First-principles data

r²SCAN+SOC gives Mg3NbIr4 (I4/mmm) an average DOS within approximately ±0.4 eV of the Fermi level of 0.256 states/eV per atom and a relative energy E_rel (reference: P4/mmm ordering) of 24.27 meV/atom.